## polar orthorhombic hafnia in Pca21, no. 29, pair made of a substitutional zirconium impurity at the hafnium site and a substitutional titanium impurity at the hafnium site, charge +1, spin 1/2, about C1 symmetry, nucleus: Hf with 7 O at 2.03 to 2.26 Å, 2.26 Å from the atom with the most spin
HSE06 results
remark: hardly checked against measurements for such a metal; a lower, rearranged state exists; the electron may be partly the host's own; the isotropic part lacks core polarization
isotropic ¹⁷⁷Hf hyperfine coupling a: -9.46 MHz
axial ¹⁷⁷Hf hyperfine coupling b (A∥ = a + 2b): 0.29 MHz